Calculated properties

compound & symmetry & system & theory & low-frequency dielectric constant used as input to AMSET & effective polar-mode energy E$_{po}$ [meV] \\
\hline
KZn₄P₃ & R3̄m & - & phonons at Γ and the response to a field (r2SCAN+rVV10) & 23.1 & 24 \\
Cu$_{2}$CdSiSeS$_{3}$ & Pmn2$_{1}$ & temperature: 600, bands: hse06, carriers: electrons, doping: 19 & phonons at Γ and the response to a field (r2SCAN) & 9.6 & 28 \\
Rb₂CuTaTe₄ & Fddd & - & phonons at Γ and the response to a field (r2SCAN+rVV10) & 8.9 & 10 \\